Computed values

We ran GGA-PBEsol on TaAu5 [C2/m] (at 9 GPa) and found that its average volume per atom is 16.4 A^3/atom.
When Ge$_2$O$_7$ScY [C2] (-0.8% biaxial strain in the (001) plane) is calculated with GGA-PBEsol (remark: without LO-TO splitting), the top zone-centre optical mode is 888 1/cm.
When B$_2$NP [P-4m2] (+2% biaxial strain in the (001) plane) is calculated with GGA-PBEsol (remark: without LO-TO splitting), the top zone-centre optical mode is 888 1/cm.
When ScZrN [P-6m2] (+0.75% biaxial strain in the (11-20) plane) is calculated with HSE (remark: without LO-TO splitting), the top zone-centre optical mode is 558 1/cm.
When PdRb$_2$Se$_2$ [Immm] is calculated with r²SCAN, the lattice parameter a is 3.807 angstrom, the lattice constant b is 7.664 angstrom, the c-axis lattice parameter is 10.15 angstrom, the density ρ is 4.883 g/cm3, the mean NN distance is 2.904 angstrom and the average bond length from Se to its 2 closest atoms is 2.506 angstrom.
When Al$_2$LiSc$_3$ [P4/mmm] is calculated with PET-MAD-S 1.6 (machine-learned potential), the average volume per atom is 20.2 A^3/atom.
We ran GGA-PBEsol on Ga2TeSSe [Cc, #9] and found that its average high-frequency dielectric constant is 6.859 and its long-wavelength index of refraction (isotropic average) is 2.619.
When Cu$_3$Mg$_2$Si [R-3m] is calculated with HSE, the electronic DOS in a window of about ±0.2 eV centered on the Fermi energy is 0.228 states/eV per atom.
We ran r²SCAN+D3(BJ) on HfSe2 [R-3m] (+3% biaxial strain in the (0001) plane) and found that its average volume per atom is 26.8 A^3/atom.
We ran MACE-MPA-0 (machine-learned potential) on Ge$_2$O$_9$Si$_2$Sn [C2] and found that its highest phonon frequency at q = 0 for the cell used in the calculation is 1042 1/cm and its excess enthalpy over a mechanical mixture of C2 SnGe$_4$O$_9$ and C2 SnSi$_4$O$_9$ is -18.63 meV atom⁻¹.
When Na$_2$S$_2$Se$_2$SiZn [Fmm2] (+1.2% biaxial strain in the (010) plane) is calculated with GGA-PBEsol, the wavenumber of the lowest-lying optical phonon at the Brillouin zone centre (negative if imaginary) is 62.40 1/cm, the average high-frequency dielectric constant is 4.791 and the long-wavelength index of refraction (isotropic average) is 2.189.
When VIrSn [F-43m] is calculated with LDA (remark: doubtful: the gap is so narrow that the bands may be inverted), the average electron effective mass is 0.35 m0.
When Au$_3$Ca$_6$Pd$_2$Sb [Immm] is calculated with GGA-PBEsol, the heat of formation is -0.74 eV per atom.
We ran LDA on rhombohedral Sb [R-3m] and found that its wavenumber of the lowest-lying optical phonon at the Brillouin zone centre (negative if imaginary) is 102.8 1/cm.
When A15 AuTa$_3$ (-0.5% uniaxial strain along [001]) is calculated with MACE-MPA-0 (machine-learned potential) (remark: without LO-TO splitting), the top zone-centre optical mode is 89 1/cm.
When AgAl$_6$Ca [P4/mmm] is calculated with r²SCAN+SOC, the heat of formation is -0.15 eV per atom.
When RuRh7 [Fm-3m] (on the lattice of RuPt7) is calculated with LDA (VWN) (remark: doubtful), the electronic DOS in a window of about ±0.2 eV centered on the Fermi energy is 1.530 states/eV per atom.
We ran r²SCAN+D4 on O$_2$Sr [Cmcm] and found that its static k value is 6.4.
We ran rVV10 on AuGeIn$_2$Sr [I4mm] (+0.5% uniaxial strain along [110]) and found that its electronic DOS in a window of about ±0.2 eV centered on the Fermi energy is 0.290 states/eV per atom, its energy difference ΔE with respect to the unstrained lattice is 0.092 meV atom⁻¹ and its σ$_{uniaxial}$ (tensile > 0) is 0.298 GPa.
When LiRhS2 [P-3m1] (+1.5% shear strain between [0001] and [1-100]) is calculated with r²SCAN+D3(BJ), the static k value is 16.3.
When TaW$_3$ [Immm] is calculated with WC (remark: doubtful: it includes the strain energy of another functional's geometry), the heat of formation is -0.09 eV per atom.
When AlInN$_2$ [P-4m2] (+3% uniaxial strain along [100], other dimensions held) is calculated with r²SCAN+D3(BJ), the wavenumber of the lowest-lying optical phonon at the Brillouin zone centre (negative if imaginary) is 209.3 1/cm, the average high-frequency dielectric constant is 5.778 and the long-wavelength index of refraction (isotropic average) is 2.404.
When Ag2CdGeSeTe3 [Cm] (-1% uniaxial strain along [100]) is calculated with GGA-PBEsol (remark: without LO-TO splitting), the top zone-centre optical mode is 237 1/cm.
When 2H-Te$_2$W (+1.6% uniaxial strain along [0001]) is calculated with r²SCAN+rVV10, the energy difference ΔE with respect to the unstrained lattice is 0.799 meV atom⁻¹ and the σ$_{uniaxial}$ (tensile > 0) is 0.598 GPa.
We ran GGA-PBEsol on zinc-blende SnC [F-43m] and found that its bulk modulus K is 135 GPa.
When TiMoGe [P4/nmm] is calculated with r²SCAN, the electronic DOS in a window of about ±0.2 eV centered on the Fermi energy is 0.769 states/eV per atom.
We ran GGA-PBEsol on Mo2Ag2Cu [I4mm] (+1.6% uniaxial strain along [001]) and found that its average volume per atom is 15.0 A^3/atom.
We ran HSE on YGa3N4 [I-42m] (on the lattice of InGa3N4) and found that its computed min. direct gap is 3.513 eV.
In the lab, Fe (Im-3m) shows a Debye temperature of 467 K (bulk Fe, approximate value). We ran LDA on hcp Fe and found that its θ$_D$ from the mean sound velocity is 728.5 K.
When CaCu$_2$S$_2$ [P-3m1] is calculated with PBEsol+D3, the average volume per atom is 16.1 A^3/atom.
When AsSeBr [P21/m] is calculated with B3LYP, the computed band-gap energy is 2.05 eV.
We ran GGA-PBEsol on BaIn$_2$O$_4$ [Fd-3m] and found that its Voigt-Reuss-Hill Poisson ratio ν$_{VRH}$ is 0.404, its polycrystalline longitudinal elastic wave velocity v$_l$ is 4.833 km/s, its v$_t$ (polycrystal) is 1.942 km/s and its θ$_D$ from the mean sound velocity is 260.1 K.